HfZr2AlN (space group Cmcm) | hybrid DFT (HSE06) | cell volume per atom: 17.1 Å³/atom
Mn2Mo2Fe (space group P4/n), 2 + 2 superlattice | DFT (PBEsol) | cell volume per atom: 12.7 Å³/atom
WNbSe2S2 (space group P3m1), 4 + 4 superlattice | r2SCAN+D3(BJ) | cell volume per atom: 19.9 Å³/atom
Mn$_{2}$Co$_{2}$SiGe (space group P-6m2), 1:1 superlattice | MACE-MPA-0 (machine-learned potential) | cell volume per atom: 12.0 Å³/atom
Pb$_{2}$CdSnSe$_{2}$S$_{2}$ (space group Pm), 3:3 superlattice | SOGGA | cell volume per atom: 24.5 Å³/atom
SrCaPd$_{4}$Al$_{2}$ (space group Pmm2), 1:1 superlattice | DFT (r2SCAN) | cell volume per atom: 21.2 Å³/atom
MoWB (space group P4/nbm), 2:2 superlattice | DFT (r2SCAN) | cell volume per atom: 12.2 Å³/atom
MnNi$_{2}$Pd$_{2}$Cu$_{3}$ (space group P4mm), 1:1 superlattice | PET-OMat-S (machine-learned potential) | cell volume per atom: 12.6 Å³/atom
GeSc$_{2}$S$_{2}$Te$_{2}$ (space group Imm2) | DFT (PBEsol) | cell volume per atom: 24.0 Å³/atom
TiMoCN (space group P-3m1) | DFT (PBEsol) | cell volume per atom: 10.0 Å³/atom
Cs$_{2}$NiRhS$_{4}$ (space group P2/m), 1:1 superlattice | DFT (PBEsol) | cell volume per atom: 21.2 Å³/atom
SrCaGe$_{2}$O$_{6}$ (space group P4/mmm), 1:1 superlattice | MACE-MPA-0 (machine-learned potential) | cell volume per atom: 11.2 Å³/atom